Simulation summary

## tetragonal Sr2ScNbO6 (No. 87)
AM05 results
hole effective mass m_h* harmonically averaged over directions: 2.192 m_e

## PtPb3Se2Te2 (Pm)
SevenNet-0 (machine-learned potential) results
formation energy: -0.39 eV/atom

## hexagonal InGaO3, +3% [0001] uniaxial strain
DFT (PBE) results
hole effective mass m_h* harmonically averaged over directions: 1.746 m_e
strain energy E_s: 6.043 meV/atom
σ_uniaxial (tensile > 0): 5.463 GPa

## hexagonal TiSnS4 (No. 187)
rVV10 results
formation energy: -0.72 eV/atom

## Ti2N2O (Cmc21)
DFT (PBEsol) results
remark: without LO-TO splitting
highest optical phonon frequency at Γ: 870 cm^-1

## trigonal In4PAs3 (No. 156)
GFN1-xTB (tight binding) results
remark: without LO-TO splitting
highest optical phonon frequency at Γ: 335 cm^-1

## zinc blende magnesia
hybrid DFT (HSE06) results
computed band gap: 5.43 eV
experiment: MgO (phase not stated): band gap = 7.8 eV (bulk value, approximate)

## cubic PtInAl (No. 216), (001) plane strained biaxially by +3.6%, remaining dimensions unchanged
DFT (r2SCAN) results
electronic density of states near the Fermi level (within about 0.2 eV): 0.388 states/eV per atom
Fermi-surface average of v_F: 10.85 10⁵ m/s
strain energy E_s: 38.38 meV/atom
mean biaxial stress (tension positive): 8.074 GPa